GLLB-SC run on monoclinic In2GaP3 (Cm, monoclinic), under biaxial strain of -1.5% in the (001) plane, other dimensions fixed finished: calculated electronic band gap = 1.9 eV
MEAM (force field) run on B2 AlPd (Pm-3m, cubic), uniaxial [110] strain of -1.6% finished: frequency of the lowest Γ-point optical mode (negative values denote imaginary frequencies) = 248.2 cm^-1